LAK gives Al2GaP2As (I4mm) a mean density of states in a window of roughly ±0.2 eV centred on E_F of 0.361 states/eV per atom. rVV10 gives TaW3S7Te (P3m1) a mean density of states in a window of roughly ±0.4 eV centred on E_F of 0.226 states/eV per atom, a Voigt–Reuss–Hill shear modulus of 33.36 GPa, a VRH Young's modulus of 83.66 GPa, a C11 of 200.1 GPa, a C12 of 50.64 GPa and a C13 of 12.75 GPa. HSE06 gives tetragonal intermetallic MoCo4Ga3 (P4/mmm) a calculated band-gap energy of 0.00 eV. r2SCAN gives tetragonal intermetallic VNb5Sn2 (P-4m2) (+1.6% biaxial strain in the (100) plane) a lattice parameter c of 5.350 Å and a ρ of 8.492 g/cm³. r2SCAN+D3(BJ) gives triclinic C4H8N10O8 (P-1) (-1.5% biaxial strain in the (001) plane) (remark: doubtful) an electron effective mass m* of 4.10 m_e. PBEsol+SOC gives tetragonal CoCu2Ga2PtZr2 (P-4m2) a mean density of states in a window of roughly ±0.2 eV centred on E_F of 0.653 states/eV per atom. PET-OMat-S (machine-learned potential) gives cubic intermetallic TiCuFeAl (F-43m) a longitudinal sound velocity v_l (polycrystalline) of 5.780 km s⁻¹, a polycrystalline transverse sound velocity of 2.993 km s⁻¹ and a Debye temperature derived from elastic moduli of 423.3 K. PBEsol gives HfMgTi2P2 (I4mm) a cell volume per atom of 15.9 A^3/atom. HSE06 predicts that orthorhombic intermetallic La3Rh2InGa2 (Amm2) has a mean density of states in a window of roughly ±0.2 eV centred on E_F of 0.630 states/eV per atom. HSE06 predicts that tetragonal intermetallic Al8Pb (I4/mmm) (on the lattice of Al8Ge) has an incompressibility of 104 GPa. PBEsol predicts that monoclinic yttrium chromium carbide Y2Cr2C3 (C2/m) (+2% biaxial strain in the (001) plane) has a mean density of states in a window of roughly ±0.2 eV centred on E_F of 0.673 states/eV per atom, a strain energy E_s of 8.781 meV/atom and an average in-plane stress (σ_xx + σ_yy)/2 (tensile > 0) of 5.191 GPa. In the lab, MnS2 (pyrite, Pa-3) shows an ordered moment of 5 μB (for Mn). r2SCAN predicts that cubic manganese sulfide MnS2 (Fd-3m) has a largest atomic spin magnetic moment of 3.193 Bohr magnetons. PBEsol gives CrRhPd6 (P4/mmm) (-3% biaxial strain in the (110) plane, other dimensions held) a mean density of states in a window of roughly ±0.4 eV centred on E_F of 1.357 states/eV per atom, a largest atomic spin magnetic moment of 2.519 Bohr magnetons, a strain energy E_s of 38.40 meV/atom and an average in-plane stress (σ_xx + σ_yy)/2 (tensile > 0) of -15.80 GPa. PET-OMat-S (machine-learned potential) gives hcp Ni (+3% uniaxial strain along [0001], other dimensions held) a strain energy E_s of 10.35 meV/atom and a stress along the uniaxial loading direction (positive for tension) of 9.829 GPa. PBEsol+SOC gives hexagonal lanthanum copper germanide LaCuGe (P-6m2) (+1.5% biaxial strain in the (0001) plane) a lowest optical phonon frequency at Γ (imaginary shown as negative) of 99.30 cm^-1. r2SCAN gives cubic intermetallic KBaBi (F-43m) a Voigt–Reuss–Hill shear modulus of 9.34 GPa, a VRH Young's modulus of 24.00 GPa, a C11 of 33.55 GPa, a C12 of 11.19 GPa and a C44 of 8.28 GPa.